Within r2SCAN+rVV10, TaCl5 adsorbed on Si0.5Ge0.5(100)-(2×1), with one H on each dimer atom (coverage 0.82 per nm², intact) (remark: one random arrangement of the alloy) is found to have a net Bader charge of the adsorbate of -0.16 e and an adsorption-induced vacuum level shift of 0.45 eV.
A silicon substitutional on hafnium adjacent to a native oxygen interstitial in m-hafnia (charge +1, at a 3-fold site of O, C1 symmetry, atom: the defect's Si, with 6 O as neighbours) was studied in DFT-r2SCAN, where its highest local vibrational mode (LVM) frequency with only this atom allowed to move equals 581 cm⁻¹, its Einstein-oscillator wavenumber ν̃_E for one atom vibrating along its second-stiffest axis in an otherwise rigid lattice equals 448 cm⁻¹ and its single-atom vibrational frequency in the softest direction with all other atoms frozen equals 423 cm⁻¹.
Ru (hcp) sigma-7 (21-30)[0001] symmetric tilt boundary containing Al (one solute atom per 0.61 nm²) was studied in DFT-r2SCAN (remark: only its sign was checked against measurements; the host has moments that may be an artifact), where its Rice-Wang ΔW_sep per solute, no solute migration to a better surface site after cleavage (< 0 embrittling) equals -0.37 eV and its segregation-induced change in ideal work of fracture per unit area, solute staying at its as-cleaved site equals -0.10 J/m².
The etch step (*Ge)2(*GeH)GeH + H2O(g) + H2O(g) → (*Ge)2(*GeH)Ge(OH) + H2(g) + H2O(g) (H2O replacing H, with a second H2O as the proton's relay) on Ge(100)-2×1 with the dangling bond of every dimer atom saturated by one H (1.28 nm² cell) was studied in r2SCAN+rVV10 (remark: this method missed its lab check on barriers), where its ΔE‡ relative to the adsorbed reactants equals 1.64 eV, its transition-state energy relative to the separated reactants equals 0.96 eV, its transition-state energy relative to the adsorbed products equals 1.54 eV and its overall barrier height (greatest energy of any state above any preceding one, desorption steps included) equals 1.64 eV.
Within ωB97M-V//ωB97X-D3(BJ), ZrF(NH2)⁻ formation by electron attachment to gas-phase ZrF2(NH2) with loss of a neutral fluorine atom (remark: not checked against measurements) is found to have a thermodynamic threshold (T = 0 K) of 6.22 eV.
Within transition-state theory on r2SCAN+rVV10, MoCl5 adsorbed on a full inhibitor layer of butylamine (bound by BuNH2 → C4H11N*; 1.7 per nm²) on amorphous Si3N4 surface with 4.3 NH2 nm⁻² and 4.3 NH nm⁻² (1.16 nm² cell, gas at 10 Pa) (remark: not checked against measurements; one patch of a glass that a learned potential made; the slab has a lower form; with estimated vibrations) is found to have a log10 θ_eq of the intact molecule at 400 °C, neglecting reactions of 0.0.
One Kr atom in borophosphosilicate glass (BPSG) with 3 B and 2 P atoms per 14 Si atoms (Si28B6P4O75 cell) was studied in rev-vdW-DF2 on r2SCAN+rVV10 geometries (remark: not checked against measurements; the glass is a bond-switching model), where its median over 5 cells of the minimum solution energy (relative to the free gas, negative if bound) equals -0.16 eV.
Within DFT-r2SCAN, a Ga atom (bonded to 4 O; 3.74 Å from the defect) at interstitial H (charge +1; as a hydroxyl; nearest metals In at 2.6 Å, In at 2.6 Å, In at 2.9 Å, Ga at 3.1 Å and In at 3.1 Å) in a-InGaZnO4 (low density, 5.24 g/cc) (remark: not checked against measurements; a learned potential made the glass; without the cell's charged background, about 0.2 eV higher per unit of positive charge; with the core hole its sign may differ) is found to have a Ga 1s BE shift (initial state only) vs. mean Ga BE of the defect-free film of 0.03 eV and a Ga 1s binding energy shift in the initial-state approximation, relative to the same atom without the defect of 0.02 eV.
Within ωB97M-V/C-PCM//B3LYP-D4, H2SO4-assisted hydrolysis of the Si–N bond in the silicon nitride cluster model Si(NH2)3-N(SiH3)2 in aqueous solution (3 further explicit waters, etchant at 1 mol/L, its parts already together, associative path) (remark: this method missed its lab check; the change with temperature is unreliable; probably overstates the barrier, as another protonated group would leave first; ωB97M-V's Si-N barriers are far below those from measured etch rates) is found to have a log₁₀(k_TST/s⁻¹) per bond (80 °C, [preassociated etchant] = 1 M) of -1.8 and a log₁₀(k_TST/s⁻¹) per bond (160 °C, [preassociated etchant] = 1 M) of 0.9.
the reaction TiI4* + SiI3* → TiI3* + SiI4* on Si-terminated C49-TiSi2(021) (axes a < c < b) was studied in RPBE//rev-vdW-DF2 (remark: this method puts whole depositions too far uphill; the surface itself rearranges; an adsorbate has partly split), where its reaction energy relative to isolated adsorbed species, without coadsorbate interactions equals 0.30 eV.
O vacancy with 2 added H atoms near the amorphous Al2O3/amorphous InGaZn4O7 interface (0.2 Å into the amorphous Al2O3 from interface 1) was studied in HISS (remark: one site in one model; a nearby site is lower; a lower state of another sort isn't counted; a lower structure may be missing; the passivant doesn't stay bonded at the defect; not checked against measurements), where its E_b relative to 2 free H atoms (positive if bound), E_F at the VBM of a-InGaZn4O7 equals 9.64 eV and its E_b relative to 2 free H atoms (positive if bound), E_F at midgap of a-InGaZn4O7 equals 6.25 eV.
the aqueous conversion of [In(H2PO4)2(H2O)4]⁺ (octahedral, singlet, ligand bound by 2 phosphoryl O, protonated at phosphoryl O ×4) to [In(H2PO4)2(H2O)3]⁺ (octahedral, singlet, ligand bound by 3 phosphoryl O, protonated at phosphoryl O ×4) (balanced by liquid water; ligand, in any protonation state: phosphate) was studied in LC-ωPBE-D3(BJ)/SMD//B3LYP-D4 with no outer waters (remark: not checked against measurements), where its ΔG° at 25 °C equals 11.2 kJ mol⁻¹.
Within DFT-r2SCAN, antipolar orthorhombic (Pbca) Hf0.5Zr0.5O2 doped with 6.25 cat.% Ga, charge-compensated by oxygen vacancies on 1.56% of the O sites (clamped to the polar phase's (001) plane at -3% biaxial strain, in its own lowest orientation, one quasi-random Hf15Zr15Ga2O63 cell) (remark: not checked against measurements) is found to have an energy referenced to the polar Pca21 film of -65.2 meV per formula unit.
The band of the Sn-H stretch of SnH bonded to three Si (one mode per cell) at the reacting site before the step Cl* + H* → HCl(g) (at neighbouring atoms of two dimers in one row (Si-Cl and Sn-H)) on otherwise adsorbate-free Si(001)(2×1) (2.4 nm² cell) was studied in rev-vdW-DF2, where its ν̃_harm equals 1776 cm⁻¹.
Within ωB97X-D3(BJ), gaseous In(CH2tBu)Cl2⁻ (doublet, anion of: dichloro(neopentyl)indium) is found to have a charge on the In atom from Hirshfeld population analysis (HPA) of 0.21 e, a Hirshfeld charge on the neopentyl ligand of -0.34 e, a minimum Hirshfeld atomic charge q(Cl) of -0.45 e, a most positive Hirshfeld charge on a single Cl atom of -0.42 e, a Hirshfeld spin on In of 0.69 and a Hirshfeld spin population on the neopentyl ligand of 0.17.
Within scalar-relativistic r2SCAN, an isolated system of one neutral carbon atom and one neutral bismuth atom (lowest electronic state found, positive if the Bi end is positive) is found to have a μ(R = 0.5 Å) of 3.63 D, a μ(R = 0.6 Å) of 3.89 D, a μ(R = 0.7 Å) of 4.08 D, a μ(R = 0.8 Å) of -1.97 D, a μ(R = 0.9 Å) of -2.29 D and a μ(R = 1 Å) of -0.89 D.